Calculated properties

Calculations on an oxygen substitutional on nitrogen in Co2BaN2 (I4/mcm) (1 of 12 replaced) with HSE yield a N(E) within ~0.4 eV of E_F of 0.204 states/eV per atom.